Bi3 Se2 Te1 (space group P3m1), Vac_{Se}⁰ (site 3 of 4), 36-atom cell, μi = μi(pure element) / rev-vdW-DF2 / E_form 2.10 eV
B4 Co1 Cr2 Fe1 Mo2 (space group P2/m) / SevenNet-l3i5 (machine-learned potential) / V/N 9.7 Å³ per atom
Zr-Cu-Cd compound ZrCu2Cd (space group Fm-3m), Zn_{Cu}, site fraction 1/16 / GGA-PBE / energy of substitution -0.04 eV
6H-ZnS(10-10) surface, film thickness 10.9 Å / PBE+D4 / theoretical VBM–CBM gap 1.01 eV [lab value: bulk ZnS (6H, P63mc): band gap 3.84 eV]
cubic Laves phase NaAu2, Hf_{Na}, site fraction 1/8 / GGA-PBEsol (remark: doubtful: it includes the strain energy of another functional's geometry) / energy of substitution 1.39 eV
Br7 Cl2 Cs3 P2 (space group Cm) / PBEsol+D3(BJ) (remark: doubtful: it includes the strain energy of another functional's geometry) / Cs3P2Cl9–Cs3P2Br9 mixing energy (P-3m1 endmembers as reference) 6.187 meV atom⁻¹
Nb1 S2 Se2 W1 (space group P3m1), P_{Se} (next to 3 Nb), site fraction 1/8 / GFN1-xTB (tight binding) / electronic DOS in a window of about ±0.4 eV centered on the Fermi energy 0.594 states/eV per atom
Ga2AlInS6 (gallium aluminum indium sulfide) (space group R3) / r²SCAN (remark: doubtful: it includes the strain energy of another functional's geometry) / formation energy -0.81 eV atom⁻¹
L12 NbRu3(111) surface, film thickness 11.2 Å / GGA-PBE / γ_surf 2.25 J/m2
hexagonal HfB2(11-20) surface, film thickness 4.7 Å / vdW-DF / work function Φ 4.08 eV [lab value: HfB2 (P6/mmm): work function 3.83 eV]
MgZn2O3 (magnesium zinc oxide) (space group Imm2), (010)-oriented surface, film thickness 19.4 Å / GGA-PBEsol / ionization potential (IP) 6.20 eV
zinc-blende GaBi (space group F-43m) / r²SCAN / theoretical VBM–CBM gap 0.00 eV
S2 Se2 Sn1 Ta1 (space group Pm) / PBE+D3(BJ) / lattice parameter along the a axis 5.809 angstrom / b 3.577 angstrom / lattice constant c 6.630 angstrom / ρ 6.290 g/cm^3 / mean nearest-neighbour distance 2.532 angstrom / conventional unit-cell parameter β 91.40 °
Al2 Ga2 Lu1 O12 Sc3 (space group R3) / SevenNet-0 (machine-learned potential) / stiffness matrix element C44 75.80 GPa / highest zone-center phonon frequency of the computed cell 687.5 1/cm
MnP (manganese phosphide) (space group Pnma), (100)-oriented surface, film thickness 5.1 Å / GGA-PBEsol / net spin moment 1.06 μ_B/atom
Cd2 S3 Te3 Zn4 (space group Cm), Vac_{Te}⁰ (site 1 of 3), 36-atom cell, μi = μi(pure element) / GGA-PBE / E_form 2.32 eV